DFT results

| compound | space group | system | theory | half the trace of the surface stress tensor (tensile positive) [N/m] |
|---|---|---|---|---|
| tetragonal TlGd(101) surface | P4/mmm | terminated by TlGd over TlGd | DFT-r2SCAN | 1.0 |
| Ba2ZrTaO6 | Fm-3m | (110) surface, ending in half a plane of O over Ba2ZrTaO2 | DFT-r2SCAN | 0.7 |
| CsCl-type nickel monosilicide(111) surface | - | terminated by half a plane of Ni over Si | DFT-r2SCAN | 4.0 |
| tetragonal CoRb2F4(001) surface | I4/mmm | terminated by RbF over CoF2 | r2SCAN+U | 0.3 |
| orthorhombic Sc2SbSe(001) surface | Pmmn | terminated by Se over 2 Sc | DFT-r2SCAN | -0.1 |
| AlB2-type VB2 | P6/mmm | (10-10) surface, ending in half a plane of V over B | DFT-r2SCAN | 2.6 |
| cubic Cu3Mn(111) surface | Pm-3m | terminated by Cu3Mn over Cu3Mn | DFT-r2SCAN | 1.5 |
| tetragonal Co3Fe(100) surface | P4/mmm | terminated by half a plane of Co over FeCo | DFT-r2SCAN | 0.7 |